DFT results

TiI* dissociation to Ti* and I* on the Al-terminated Al3Ti(110) surface was studied in rev-vdW-DF2, where its Ti-I distance in the transition state (breaking bond) equals 4.96 Å, its magnitude of the transition state's imaginary frequency (rigid slab) equals 17 cm-1, its net Bader charge on the adsorbate in the transition state equals -0.15 e and its zero-point correction to the forward barrier equals -0.01 eV.
the surface step TiI4* + H* → TiI3* + HI* on the N/Ti-terminated (100) face of TiN was studied in rev-vdW-DF2 (remark: a lower path, on which other bonds change too, may exist; DFT didn't follow the whole path), where its Ti-I distance in the transition state (breaking bond) equals 2.69 Å, its I-H distance in the transition state (forming bond) equals 2.85 Å, its magnitude of the transition state's imaginary frequency (rigid slab) equals 23 cm-1, its net Bader charge on the adsorbate in the transition state equals -0.44 e and its zero-point correction to the forward barrier equals 0.11 eV.